Calculated properties

HgCd3S4 (space group Pmn21) by r²SCAN+rVV10 shifted to the HSE06 gap → computed absorption onset energy minus bandgap 0.03 eV, direct absorption edge (α = 10 μm⁻¹) 3.07 eV, direct-transition absorption coefficient α(589 nm) 4.9 per μm, limiting efficiency of a 0.5-micrometre-thick solar cell based on the direct absorption spectrum 26.6 %
NaSO2 (space group P2/c) by r²SCAN shifted to the HSE06 gap → computed absorption onset energy minus bandgap 0.01 eV, direct absorption edge (α = 10 μm⁻¹) 3.53 eV, direct-transition absorption coefficient α(589 nm) 0.00 per μm, limiting efficiency of a 0.5-micrometre-thick solar cell based on the direct absorption spectrum 1.4 %